Calculated properties

LuSc2LaO6 in R32 | PBE | volume per atom 13.0 Å^3/atom
HfC in P63/mmc | PBEsol | mean density of states in a window of roughly ±0.2 eV centred on E_F 0.091 states/eV per atom
SnGe2SiO8 in Imm2 | MACE-MPA-0 (machine-learned potential) | volume per atom 10.0 Å^3/atom
GaInN2 in R-3m, -1.2% biaxial strain in the (0001) plane | PBEsol | ε_zz (z normal to the (0001) plane) 0.563 %
AlInZn3O6 in R3m, uniaxially strained by +2% along [0001], zero transverse strain | PBEsol | strain energy per atom 3.808 meV/atom | σ_uniaxial (tensile > 0) 5.256 GPa
In2GaAuSb4 in R3m | PET-OMat-S (machine-learned potential) | C44 8.96 GPa | ν_H 0.372 | longitudinal sound velocity v_l (polycrystalline) 3.036 km/s | transverse wave speed c_T in a polycrystalline solid 1.372 km/s | elastic-constant Debye temperature T_D 143.4 K
Au4InSn in C2, +1.6% biaxial strain in the (001) plane, other dimensions held | PBEsol | mean density of states in a window of roughly ±0.2 eV centred on E_F 0.326 states/eV per atom | strain energy per atom 7.991 meV/atom | mean in-plane stress (negative in compression) 4.111 GPa
FePtCsF5 in Imma | r2SCAN | total magnetic moment per atom 0.00 μB per atom